DD-r2SCANH with spin-orbit coupling gives Rb2LiAlH6 (space group P-3m1) a computed band gap of 5.1 eV. HSE06 gives AlCdSbTe (space group R3m) a cell volume per atom of 32 Å^3/atom. r2SCAN gives B2 AlIr (space group Pm3̄m) an incompressibility of 252 GPa. r2SCAN+U predicts that W₁₆Sr₇AsO₄₈ (space group P1) has an incompressibility of 88 GPa.